Computed values

With DFT-PBEsol, we obtain for SrScCuTe₃ in Cmcm a shear modulus (Hill average) of 21.71 GPa, a Young's modulus (Hill average) of 56.21 GPa, a Poisson's ratio (Hill average) of 0.294, a longitudinal speed of sound in a polycrystal of 3.522 km/s, a transverse speed of sound in a polycrystal of 1.900 km/s and an elastic Debye temperature of 211.4 K.
Calculations on Bi4Se3O4 in Amm2 with MACE-MPA-0 (machine-learned potential) yield a formation energy of -0.99 eV per atom.
With DFT (r2SCAN), we obtain for a (100)-oriented slab of LuFe₄Ge₂ (approx. thickness 10 Å, Pb instead of the outermost Ge) a density of states within about 0.2 eV of the Fermi level of 0.850 states/eV per atom, a spin polarisation near the Fermi level of -21.68 % and a largest spin moment on one atom of 2.725 μB.
With HISS, we obtain for V₈Ir in I4/mmm a density of states within about 0.2 eV of the Fermi level of 0.853 states/eV per atom.